At the scalar-relativistic r2SCAN level, an isolated pair of neutral Co and Br atoms (lowest electronic state found, relative to the separate atoms) (remark: not checked against measurements; r2SCAN's free Co atom has a configuration that isn't the lowest in CCSD(T)) shows an interaction energy at a separation of 0.9 Å of 169.2 eV, an interaction energy at a separation of 1 Å of 102.1 eV, an interaction energy at a separation of 1.1 Å of 62.28 eV, an interaction energy at a separation of 1.2 Å of 37.99 eV, an interaction energy at a separation of 1.3 Å of 22.86 eV and an interaction energy at a separation of 1.4 Å of 13.19 eV.
According to scalar-relativistic LDA, an isolated pair of neutral Mg and K atoms (lowest electronic state found, relative to the separate atoms) (remark: not checked against measurements) has an interaction energy at a separation of 0.9 Å of 98.96 eV, an interaction energy at a separation of 1 Å of 70.92 eV, an interaction energy at a separation of 1.1 Å of 50.01 eV, an interaction energy at a separation of 1.2 Å of 34.81 eV, an interaction energy at a separation of 1.3 Å of 24.26 eV and an interaction energy at a separation of 1.4 Å of 17.12 eV.
At the scalar-relativistic Hartree-Fock level, a free pair of neutral argon and xenon atoms (lowest electronic state found, relative to the separate atoms) (remark: the same calculation in r2SCAN missed its lab check on noble gases' repulsion below 80 eV) shows an interaction energy at a separation of 3.25 Å of 0.245 eV, an interaction energy at a separation of 3.5 Å of 0.111 eV and an interaction energy at a separation of 3.75 Å of 0.049 eV.
At the scalar-relativistic r2SCAN level, a free pair of neutral molybdenum and barium atoms (lowest electronic state found, relative to the separate atoms) (remark: not checked against measurements) shows an interaction energy at a separation of 1.4 Å of 49.67 eV, an interaction energy at a separation of 1.5 Å of 31.88 eV, an interaction energy at a separation of 1.6 Å of 20.02 eV, an interaction energy at a separation of 1.8 Å of 7.168 eV, an interaction energy at a separation of 2 Å of 2.068 eV and an interaction energy at a separation of 2.2 Å of 0.443 eV.
At the scalar-relativistic PBE0 level, an isolated pair of neutral Be and Ar atoms (lowest electronic state found, relative to the separate atoms) (remark: not checked against measurements) shows an interaction energy at a separation of 3.5 Å of 0.018 eV.
At the scalar-relativistic ωB97M-V level, an isolated pair of neutral Y and Mo atoms (lowest electronic state found, relative to the separate atoms) (remark: not checked against measurements) shows an interaction energy at a separation of 2.2 Å of -0.963 eV.
According to scalar-relativistic MP2, a free pair of neutral chlorine and bismuth atoms (lowest electronic state found, relative to the separate atoms) (remark: not checked against measurements) has an interaction energy at a separation of 0.4 Å of 3880.1 eV, an interaction energy at a separation of 0.45 Å of 2767.7 eV, an interaction energy at a separation of 0.5 Å of 2026.9 eV, an interaction energy at a separation of 0.6 Å of 1165.1 eV, an interaction energy at a separation of 0.7 Å of 696.4 eV and an interaction energy at a separation of 0.8 Å of 426.1 eV.
At the scalar-relativistic LDA level, a free pair of neutral silicon and argon atoms (lowest electronic state found, relative to the separate atoms) (remark: not checked against measurements) shows an interaction energy at a separation of 2.8 Å of -0.215 eV.
According to scalar-relativistic CCSD(T), a free pair of neutral lithium and oxygen atoms (lowest electronic state found, relative to the separate atoms) (remark: not checked against measurements) has an interaction energy at a separation of 0.05 Å of 5099.6 eV, an interaction energy at a separation of 0.07 Å of 3284.8 eV, an interaction energy at a separation of 0.1 Å of 1997.0 eV, an interaction energy at a separation of 0.125 Å of 1428.1 eV, an interaction energy at a separation of 0.15 Å of 1063.5 eV and an interaction energy at a separation of 0.2 Å of 631.9 eV.
According to scalar-relativistic LDA, an isolated pair of neutral He and Ge atoms (lowest electronic state found, relative to the separate atoms) (remark: not checked against measurements) has an interaction energy at a separation of 0.3 Å of 537.0 eV, an interaction energy at a separation of 0.35 Å of 368.9 eV, an interaction energy at a separation of 0.4 Å of 264.9 eV, an interaction energy at a separation of 0.45 Å of 196.7 eV, an interaction energy at a separation of 0.5 Å of 149.4 eV and an interaction energy at a separation of 0.6 Å of 88.64 eV.
According to scalar-relativistic PBE0, a free pair of neutral niobium and platinum atoms (lowest electronic state found, relative to the separate atoms) (remark: not checked against measurements; lacks spin-orbit coupling, which matters here) has an interaction energy at a separation of 1.1 Å of 146.6 eV, an interaction energy at a separation of 1.2 Å of 89.58 eV, an interaction energy at a separation of 1.3 Å of 53.92 eV, an interaction energy at a separation of 1.4 Å of 31.41 eV, an interaction energy at a separation of 1.5 Å of 17.31 eV and an interaction energy at a separation of 1.6 Å of 8.487 eV.
At the scalar-relativistic r2SCAN level, a free pair of neutral rhodium and tungsten atoms (lowest electronic state found, relative to the separate atoms) (remark: not checked against measurements) shows an interaction energy at a separation of 0.9 Å of 381.0 eV and an interaction energy at a separation of 1 Å of 226.4 eV.
According to scalar-relativistic r2SCAN, a free pair of neutral beryllium and palladium atoms (lowest electronic state found, relative to the separate atoms) (remark: not checked against measurements) has an interaction energy at a separation of 0.4 Å of 741.1 eV, an interaction energy at a separation of 0.45 Å of 533.7 eV, an interaction energy at a separation of 0.5 Å of 394.4 eV, an interaction energy at a separation of 0.6 Å of 228.3 eV, an interaction energy at a separation of 0.7 Å of 136.8 eV and an interaction energy at a separation of 0.8 Å of 82.27 eV.
According to scalar-relativistic r2SCAN, a free pair of neutral phosphorus and cesium atoms (lowest electronic state found, relative to the separate atoms) (remark: not checked against measurements) has an interaction energy at a separation of 1.2 Å of 77.21 eV, an interaction energy at a separation of 1.3 Å of 52.53 eV, an interaction energy at a separation of 1.4 Å of 35.22 eV, an interaction energy at a separation of 1.5 Å of 23.31 eV, an interaction energy at a separation of 1.6 Å of 15.24 eV and an interaction energy at a separation of 1.8 Å of 6.246 eV.
At the scalar-relativistic r2SCAN level, a free pair of neutral nitrogen and zinc atoms (lowest electronic state found, relative to the separate atoms) (remark: not checked against measurements) shows an interaction energy at a separation of 1.5 Å of 1.449 eV, an interaction energy at a separation of 1.6 Å of 0.646 eV, an interaction energy at a separation of 1.8 Å of -0.302 eV and an interaction energy at a separation of 2 Å of -0.482 eV.
According to scalar-relativistic Hartree-Fock, a free pair of neutral boron and silver atoms (lowest electronic state found, relative to the separate atoms) (remark: not checked against measurements) has an interaction energy at a separation of 0.9 Å of 59.13 eV, an interaction energy at a separation of 1 Å of 35.97 eV, an interaction energy at a separation of 1.1 Å of 22.46 eV, an interaction energy at a separation of 1.2 Å of 14.30 eV, an interaction energy at a separation of 1.3 Å of 9.198 eV and an interaction energy at a separation of 1.4 Å of 5.901 eV.
At the scalar-relativistic CCSD(T) level, a free pair of neutral potassium and iodine atoms (lowest electronic state found, relative to the separate atoms) (remark: not checked against measurements) shows an interaction energy at a separation of 2.6 Å of -2.724 eV.
At the scalar-relativistic MP2 level, an isolated pair of neutral Ti and W atoms (lowest electronic state found, relative to the separate atoms) (remark: not checked against measurements; lacks spin-orbit coupling, which matters here; far from CCSD(T), as second order isn't enough) shows an interaction energy at a separation of 1.2 Å of 38.70 eV, an interaction energy at a separation of 1.3 Å of 19.55 eV, an interaction energy at a separation of 1.4 Å of 7.828 eV and an interaction energy at a separation of 1.5 Å of 0.929 eV.
According to scalar-relativistic MP2, a free pair of neutral silicon and cobalt atoms (lowest electronic state found, relative to the separate atoms) (remark: not checked against measurements) has an interaction energy at a separation of 0.2 Å of 7238.2 eV, an interaction energy at a separation of 0.25 Å of 4613.8 eV, an interaction energy at a separation of 0.3 Å of 3012.6 eV, an interaction energy at a separation of 0.35 Å of 2035.6 eV, an interaction energy at a separation of 0.4 Å of 1424.2 eV and an interaction energy at a separation of 0.45 Å of 1022.4 eV.
According to scalar-relativistic LDA, a free pair of neutral titanium and rhenium atoms (lowest electronic state found, relative to the separate atoms) (remark: not checked against measurements) has an interaction energy at a separation of 0.3 Å of 9228.4 eV, an interaction energy at a separation of 0.35 Å of 6158.4 eV, an interaction energy at a separation of 0.4 Å of 4204.6 eV, an interaction energy at a separation of 0.45 Å of 2934.7 eV, an interaction energy at a separation of 0.5 Å of 2101.2 eV and an interaction energy at a separation of 0.6 Å of 1145.3 eV.
According to scalar-relativistic ωB97M-V, a free pair of neutral sodium and chromium atoms (lowest electronic state found, relative to the separate atoms) (remark: not checked against measurements) has an interaction energy at a separation of 0.15 Å of 9249.4 eV, an interaction energy at a separation of 0.2 Å of 5273.2 eV, an interaction energy at a separation of 0.25 Å of 3301.8 eV, an interaction energy at a separation of 0.3 Å of 2232.4 eV, an interaction energy at a separation of 0.35 Å of 1571.3 eV and an interaction energy at a separation of 0.4 Å of 1091.0 eV.
According to scalar-relativistic CCSD(T), a free pair of neutral molybdenum and palladium atoms (lowest electronic state found, relative to the separate atoms) (remark: not checked against measurements) has an interaction energy at a separation of 1.6 Å of 9.816 eV.
According to scalar-relativistic r2SCAN, a free pair of neutral rubidium and tantalum atoms (lowest electronic state found, relative to the separate atoms) (remark: not checked against measurements; lacks spin-orbit coupling, which matters here) has an interaction energy at a separation of 1.8 Å of 8.651 eV, an interaction energy at a separation of 2 Å of 3.849 eV, an interaction energy at a separation of 2.2 Å of 1.682 eV, an interaction energy at a separation of 2.4 Å of 0.486 eV, an interaction energy at a separation of 2.6 Å of -0.198 eV and an interaction energy at a separation of 2.8 Å of -0.577 eV.
According to scalar-relativistic CCSD(T), a free pair of neutral neon and ruthenium atoms (lowest electronic state found, relative to the separate atoms) (remark: not checked against measurements) has an interaction energy at a separation of 0.25 Å of 5125.6 eV, an interaction energy at a separation of 0.3 Å of 3335.0 eV, an interaction energy at a separation of 0.35 Å of 2281.9 eV, an interaction energy at a separation of 0.4 Å of 1629.7 eV, an interaction energy at a separation of 0.45 Å of 1195.2 eV and an interaction energy at a separation of 0.5 Å of 877.9 eV.